| compound | space group | case | measured | theory | remark | electron effective mass [electron masses] |
|---|---|---|---|---|---|---|
| CdZn$_3$O$_4$ | I-42m, no. 121 | - | - | r2SCAN | - | 0.13 |
| CdZnSSe | P3m1, no. 156 | biaxially strained by -2% in the (0001) plane | - | PBE | - | 0.11 |
| Y$_2$ScGaN$_4$ | R3m, no. 160 | constrained to the Y$_2$ScInN$_4$ lattice | - | PBEsol | - | 0.31 |
| PbZnSe2 | P63mc | - | - | rVV10 | - | 0.25 |
| potassium tetrafluoroindate (KInF$_4$) | I-4m2, no. 119 | - | - | LDA | - | 0.67 |
| AuScSe2 | P3m1 | - | - | r2SCAN | doubtful: the gap is so narrow that the bands may be inverted | 0.05 |
| Pb$_4$Ti$_2$Sb$_2$O$_{13}$ | Imm2, no. 44 | biaxially strained by -1.5% in the (100) plane | - | PBE | - | 0.31 |
| 27R-silicon carbide | R3m, no. 160 | +2% axial strain in the [1-100] direction | unstrained SiC (alpha, wurtzite, P63mc): electron mass 0.6 m_e (300 K) | GFN1-xTB (tight binding) | - | 0.58 |
| CaCdZnTe$_3$ | P3m1, no. 156 | - | - | RPBE+D3 | - | 0.12 |
| Cu$_2$InAlO$_4$ | P2/m, no. 10 | - | - | PBEsol | - | 0.58 |
| GaAl$_2$N$_3$ | P3m1, no. 156 | - | - | PBEsol | doubtful | 0.25 |
| Hf2S3Se | - | sheet | - | WC | - | 0.39 |
| LiGaSiO$_4$ | C2/m, no. 12 | - | - | PBEsol | - | 0.41 |
| ZnSiSe3 | Cm | at 1.5 GPa | - | optB88-vdW | doubtful | 1.01 |
| RbAu$_3$Se$_2$ | P-3m1, no. 164 | - | - | LDA+SOC | - | 0.30 |
| SnGeO$_2$ | Aem2, no. 39 | - | - | LDA | - | 0.43 |